V2RhC (space group P6_3/mmc), neutral Va(Rh), 32-atom cell by HISS → electronic DOS in a window of about ±0.4 eV centered on the Fermi energy 0.482 states/eV per atom